DFT results

Within ωB97M-V//ωB97X-D3(BJ), gaseous CoCl(tmeda) (name: chloro(tetramethylethylenediamine)cobalt) is found to have a ground state multiplicity M of 3.

Within r²SCAN, O vacancy in the vicinity of the a-SiO2/a-Al2O3 interface (1.4 Å into the amorphous SiO2 from interface 2, at a site bonded to 1 Al + 1 Si) (remark: one site in one model; shallow levels aren't counted) is found to have an equilibrium charge state for EF = E_VBM of a-Al2O3 of 2 e and a q at EF = E_CBM of amorphous Al2O3 of 0.00 e.

Lu3Ni8Al in P63/mmc (r2SCAN structure) was studied in r2SCAN+SOC, where its a-axis ρ₀λ figure of merit in the constant-mean-free-path approximation equals 25.1 ×10⁻¹⁶ Ω m², its product of bulk resistivity and electron mean free path for current along c, with constant mean free path equals 13.6 ×10⁻¹⁶ Ω m² and its ρ·λ (constant-MFP model, with ρ taken as 3/Tr σ) equals 19.6 ×10⁻¹⁶ Ω m².

Within r2SCAN + T-matrix and Boltzmann transport, As on In's site in bixbyite In2O3 in Ia-3 (S6-symmetric In site, charge +2, no free-carrier scattering, 1e20 defects/cm³) (remark: this method missed its lab check on dopants that give free carriers; the defect's scattering is probably a little low) is found to have a κph at 300 K for a 20 nm phonon-boundary scattering length of 3.52 W/m·K, a κph at 300 K for a 100 nm phonon-boundary scattering length of 5.85 W/m·K and a κph at 300 K for a 1000 nm phonon-boundary scattering length of 9.87 W/m·K.

Within r2SCAN+rVV10, MoO2Cl2 adsorbed on a full inhibitor layer of methanesulfonic acid (bound by MeSO3H + NH2* → CH3SO3* + NH3; 3.4 per nm²), less one molecule per cell, on a-Si3N4 with 4.3 NH2/nm² and 4.3 NH/nm² (1.16 nm² cell) (remark: one patch of a glass that a learned potential made; the slab has a lower form) is found to have a shortest distance from the molecule's O to the surface's H of 2.03 Å, a shortest distance from the molecule's Mo to the surface's N of 2.36 Å, a height of the precursor's Mo relative to the undisturbed layer's topmost non-H atom of -0.9 Å and a net Bader charge on the adsorbed molecule of -0.18 e.

Within transition-state theory on optB88-vdW//r2SCAN+rVV10, bis(dimethylamino)dimethylsilane adsorbed on a-TiO2 with a surface OH coverage of 4.1 per nm² (1.46 nm² cell, gas at 10 Pa) (remark: not checked against measurements; one patch of a glass that a learned potential made) is found to have a log10 of the fractional coverage of physisorbed or chemisorbed intact molecules in equilibrium with the gas at 250 °C, not counting reactions of -4.3.

Within transition-state theory on optB88-vdW//r2SCAN+rVV10, the reaction [C5H4N]* + Ru(PhEt)(Et-chd) → [C5H4N]Ru(PhEt)* + Et-chd (Ru(PhEt)(Et-chd) = (1-ethyl-1,4-cyclohexadiene)(ethylbenzene)ruthenium) at a full inhibitor layer of pyridine (bound by pyridine → C5H4N* + ½ H2; 4.5 per nm²), less one molecule per cell, on clean TiN (100) facet (1.78 nm² cell, gas at 10 Pa) (remark: not checked against measurements; from a constrained structure, not a true saddle; its electronic state is in doubt; with estimated vibrations) is found to have a base-10 logarithm of the unimolecular rate constant from the adsorbed state in s⁻¹ at 250 °C of -35.5.

An In atom (with a share of the trapped electrons; neighbours O at 2.10, 2.23, 2.25, 2.36 and 2.44 Å; nearest metal In at 2.79 Å; 5.1 Å from the defect) at interstitial H (charge -1; as a hydroxyl; nearest metals Zn at 2.4 Å, Ga at 2.5 Å, Ga at 2.5 Å, In at 2.7 Å and Zn at 3.2 Å) in InGaZnO4 in the amorphous state was studied in r²SCAN (remark: a learned potential made the glass; metals trap two of the electrons, and in HSE06 such forms are almost never as stable as charge +1; includes a lasting rearrangement of the glass), where its number of s electrons gained within the atom's sphere on introducing the defect equals 0.11.

antipolar orthorhombic (Pbca) HfO2 with Ce on 12.5% of the cation sites, with the dopants clustered on neighbouring sites (stress-free, Hf28Ce4O64 cell) was studied in LDA (remark: not checked against measurements), where its energy relative to the polar o-phase (Pca2_1) equals -12.5 meV per formula unit.

Sb on Si's site in Si2N2O in Cmc21 (in its lowest form at each charge) was studied in HSE06 (remark: the supercell may bias an open shell's anisotropy; not checked against measurements), where its lowest eigenvalue of the elastic dipole tensor in charge state 0 (positive for lattice expansion) equals 3.2 eV, its middle principal value of the elastic dipole tensor Pij at q = 0 (positive = expands the crystal) equals 9.1 eV and its maximum eigenvalue of the elastic dipole tensor Pij for q = 0 (positive = expansive) equals 19.0 eV.

CH3CCH_ads → CH2CCH_ads + H_ads on aluminum-terminated RuAl(100) was studied in r2SCAN+rVV10//rev-vdW-DF2 (remark: not checked against measurements; the program warned about an electronic state), where its ΔEr (each adsorbed species calculated separately) equals 0.04 eV.

Within transition-state theory on rev-vdW-DF2//r2SCAN+rVV10, the etch step (*Si)2(*SiH)CF + HF(g) → (*Si)2CHF + *SiHF (HF breaking the C-Si dimer bond; C in place of the reacting Si atom) on (2×1)-reconstructed Si(100) surface with each dimer atom capped by a single H (1.18 nm² cell) (remark: r2SCAN+rVV10 missed its lab check on barriers) is found to have a log10 reaction rate (s⁻¹ per free site, from gas, 1 Torr, 25 °C) of -17.7, a log10 reaction rate (s⁻¹ per free site, from gas, 1 Torr, 250 °C) of -8.6, a log10 reaction rate (s⁻¹ per free site, from gas, 1 Torr, 600 °C) of -3.7, a base-10 logarithm of the first-order rate constant in s⁻¹ for reaction of the adsorbed reactant at 25 °C of -12.2 and a base-10 logarithm of the first-order rate constant in s⁻¹ for reaction of the adsorbed reactant at 250 °C of -1.5.

substitutional F on the O site in amorphous In-Zn-O (In:Zn = 5:1) (at an O site originally bonded to In at 2.08 Å, In at 2.13 Å, In at 2.17 Å, In at 2.27 Å, Fermi level at the conduction band minimum, against ½F2 and ½O2) was studied in HISS (remark: a learned potential made the glass; not checked against measurements; one site in one model; includes a lasting rearrangement of the glass), where its ΔEf (charge +1) equals -1.23 eV.

The reaction O-Sn(NMe2)3* + OH → O-Sn(NMe2)2(OH)* + NMe2 (ligand's substitution by a radical; following O-H* + Sn(NMe2)4 → O-Sn(NMe2)3* + HNMe2; the grafted Sn is bonded to one O of the surface) on OH-terminated α-cristobalite SiO2(101), 4.9 single SiOH/nm² (1.63 nm² cell) was studied in r2SCAN+rVV10 (remark: not checked against measurements; the saddle may be that of another motion), where its ΔETS with reactants at infinite separation as reference equals -1.91 eV and its reverse activation barrier measured from the adsorbed final state equals 0.13 eV.

gaseous YCl3(NHMe2) (name: trichloro(dimethylamine)yttrium) was studied in binary-encounter-Bethe (BEB) theory on Hartree-Fock orbitals with an ωB97M-V threshold (remark: not checked against measurements; Hartree-Fock's electronic state may differ from DFT's), where its peak electron-impact total ionization cross section (TICS) equals 20.5 Å² and its electron impact energy at maximum σ_ion equals 74 eV.

Within PBE0-D3(BJ)//ωB97X-D3(BJ), the gas-phase ion-pair formation e⁻ + Rh(CO)2(NO) → Rh(CO)2⁻ + NO⁺ + e⁻ (remark: not checked against measurements) is found to have a reaction threshold energy from thermochemistry at 0 K of 9.43 eV.

The reaction La(acnac)* + 2 F* → La vacancy + LaF2(acnac)(g) (acnac = 4-iminopent-2-en-2-olate) at a top La atom (originally bonded to 9 F) on (0001) LaF3 surface (1.33 nm² cell) was studied in r2SCAN+rVV10 (remark: not checked against measurements), where its etch product desorption energy equals 6.07 eV.

Within scalar-relativistic r2SCAN, an isolated Ar⁰–Ru⁰ atom pair (lowest electronic state found, relative to the separate atoms) (remark: not checked against measurements) is found to have an interatomic potential energy U(r) at r = 2 Å of 1.973 eV, an interatomic potential energy U(r) at r = 2.2 Å of 1.104 eV, an interatomic potential energy U(r) at r = 2.4 Å of 0.517 eV, an interatomic potential energy U(r) at r = 2.6 Å of 0.246 eV, an interatomic potential energy U(r) at r = 2.8 Å of 0.116 eV and an interatomic potential energy U(r) at r = 3 Å of 0.050 eV.

Within PBEsol, the Σ9 (114)[1-10] symmetric tilt boundary in fcc Rh (remark: the same calculation in r2SCAN missed its lab check) is found to have a σGB (grain boundary energy) of 1.342 J/m2.

Within rev-vdW-DF2, cyclo[C(CH(CH3)2)CH(O)CHC(CH2)CHCH]* on Ru(0001) (remark: this method missed its lab check) is found to have a formation energy (gas-phase references: CH4, H2O, H2) of 6.65 eV.

The reaction Hf(MeCp)2Me(OMe) → Hf(MeCp)2(OMe)* + Me* (Hf(MeCp)2Me(OMe) = methoxo(methyl)bis(methylcyclopentadienyl)hafnium) at a full inhibitor layer of butylphosphonic acid (bound by BuPO3H2 → PC4H10O3* + ½ H2; 5.4 per nm²), less one molecule per cell, on bare W(110) (1.48 nm² cell) was studied in rev-vdW-DF2//r2SCAN+rVV10 (remark: not checked against measurements; from a constrained structure, not a true saddle; the inhibitors move aside, over an unknown barrier; the reference layer relaxed to a lower form), where its ΔE‡ relative to the separated reactants equals 6.22 eV, its barrier height measured from the adsorbed state equals 6.80 eV and its ΔE‡ shift of the TS level by the inhibitor (inhibited − uninhibited, best site on each) equals 8.76 eV.

an m-HfO2 (-101) slab in vacuum (P21/c, 8 cation layers) (with 1 H2O taken up on each face per 35 Å² cell) was studied in r2SCAN+rVV10 (remark: not checked against measurements), where its diagonal component of the surface stress tensor along the 5.18 Å cell edge (tension positive) equals 0.35 N/m, its tension-positive surface stress at right angles to the cell's 5.18 Å side equals 2.21 N/m and its shear surface stress abs(f12) (axis 1 along the 5.18 Å lattice vector) equals 0.01 N/m.

the EI fragmentation IrH(PF3)4 + e⁻ → [PF3]⁺ + IrH(PF3)3 + 2e⁻ (gas phase) was studied in B2GP-PLYP-D3(BJ)//ωB97X-D3(BJ) (remark: not checked against measurements), where its reaction threshold energy from thermochemistry at 0 K equals 13.20 eV.

Within transition-state theory on rev-vdW-DF2//r2SCAN+rVV10, the reaction Ru(EtCp)(NC4H4) → Ru(EtCp)* + NC4H4* (Ru(EtCp)(NC4H4) = (ethylcyclopentadienyl)(pyrrolyl)ruthenium) on bare Co(0001) (0.84 nm² cell, gas at 10 Pa) (remark: this method missed its lab check on sticking probabilities; crowded by its periodic images; from a constrained structure, not a true saddle; the adsorbed molecule has a nearly broken bond; with estimated vibrations) is found to have a base-10 logarithm of the unimolecular rate constant from the adsorbed state in s⁻¹ at 250 °C of 4.2.